Simulation summary

Q: What does PET-MAD-S 1.6 (machine-learned potential) give for CaAg$_2$Zn$_2$ (space group I4/mmm, tetragonal)?
A: The Voigt–Reuss–Hill shear modulus is 13.01 GPa, the aggregate Young's modulus Y (VRH) is 36.30 GPa, the elastic stiffness c11 is 59.25 GPa, the elastic stiffness c12 is 53.25 GPa, the elastic stiffness c13 is 56.06 GPa and the elastic stiffness c33 is 81.16 GPa.

Task: estimate the PET-OMat-S+D3(BJ) (machine-learned potential) result for In$_2$Ga$_6$Se$_7$S (space group Cm, monoclinic).
Answer: Voigt–Reuss–Hill shear modulus 16.69 GPa, aggregate Young's modulus Y (VRH) 42.10 GPa and isotropic Poisson ratio (VRH) 0.262